DFT results

| Compound | Symmetry | Case | Method | Result |
|---|---|---|---|---|
| CaCuScTeSe2 | #63 | - | r2SCAN | electronic contribution to the dielectric constant 8.59; ionic dielectric constant ε_ion 11.9; refractive index 2.93; birefringence 0.456; below-gap reflectance 0.241; optical polarizability 24.5 Å³ per formula unit |
| half-Heusler ZrIrSb | - | 600 K | r2SCAN | percentage ratio of third-order to harmonic forces under classical thermal sampling 17; percentage share of four-phonon interactions in the scattering of heat-conducting phonons 10; wave-like tunneling share of κ_L in percent 1 |